Simulation summary

Task: estimate the DFT-PBEsol result for the (110) surface of Ti4MoNi (P4/mmm) (6.6 Å film).
Answer: work function 4.4 eV

Q: What does DFT-r2SCAN give for the (11-20) surface of Ru3Ir3Co (R3m) (6.7 Å film) (remark: doubtful)?
A: The work function is 4.5 eV.

Task: estimate the DFT-r2SCAN result for a (100) slab of SrRu2Ge2 (strontium ruthenium germanide) (I4/mmm) (4.3 Å film).
Answer: work function 3.9 eV

Task: estimate the BLYP result for the (001) surface of BaY3Ru (Pmma) (19.9 Å film).
Answer: work function 0.9 eV

Task: estimate the vdW-DF3-opt1 result for a (001) slab of Pd-Au-Zn compound Pd5Au2Zn2 (C2/m) (11.3 Å film).
Answer: work function 5.3 eV

Q: What does DFT-PBEsol give for a (110) slab of Li-Mg-In compound Li2MgIn (Fm-3m) (7.0 Å film)?
A: The work function is 3.8 eV.

Q: What does DFT-PBEsol give for a (001) slab of MgPd2As (magnesium palladium arsenide) (Cmcm) (3.6 Å film)?
A: The work function is 4.5 eV.

Q: What does DFT-HSE06 give for a (11-20) slab of Y-Ag-Al compound YAgAl (P-6m2) (6.9 Å film) (remark: doubtful: the cells may differ in a second way, such as a distortion that only some of them made, so their differences needn't come from the stated change)?
A: The work function is 3.8 eV.

Task: estimate the rVV10 result for a (010) slab of ZrRhAs (zirconium rhodium arsenide) (Pnma) (7.8 Å film).
Answer: work function 4.4 eV

Q: What does DFT-HSE06 give for a (100)-oriented film of Fe-Pt-Pd compound Fe5Pt5Pd2 (about 12 Å thick (on the ordered crystal's own axes), with Co for the outermost Fe)?
A: The work function is 4.9 eV.

Q: What does DFT-r2SCAN give for a (010) slab of Ag-Cu compound Ag7Cu3 (Amm2) (7.9 Å film)?
A: The work function is 4.2 eV.

Task: estimate the r2SCAN+SOC result for a (001) film of Pt2Cu (about 11 Å thick).
Answer: work function 5.7 eV